DFT results

[PET-OMat-S (machine-learned potential)] tetragonal MgZnSn2As4 (#82), +1% equibiaxial strain in (100): strain energy = 1.139 meV per atom, average in-plane stress (σxx + σyy)/2 (tensile > 0) = 0.643 GPa
[LDA] rhombohedral SrLa2ZrO6 (#148): harmonic mean of the directional hole effective masses = 1.735 m_0
[rVV10] rhombohedral Sc2SiGeSe6 (#146), (0001) biaxial strain, ε∥ = -4.5%, ε⊥ = 0: calculated minimum direct band gap = 1.107 eV
[r²SCAN+SOC] LiScAlBiO6 (R3): average volume per atom = 11.0 A^3/atom